Formula; Theory; Remark; Result
WSe2, doped with 10^18 cm⁻³ As, grown at 1100 °C with anion share 0.1; VASP (PBEsol with hybrid band edges); -; "log10 of the p-type carrier density in 1/cm³ 17.02; acceptor depth 0.189 eV; base-10 logarithm of the equilibrium solubility in cm⁻³ 19.88; dopant supersaturation -0.705 eV"
GaSb with 20% GaAs, doped with 10^19.3 cm⁻³ Zn, grown at 600 °C with anion share 0.9 and 10^−1 bar of hydrogen, annealed at 400 °C; our DFT code (r2SCAN); in holes, at the solubility limit; log₁₀(doping limit/cm⁻³) 20.69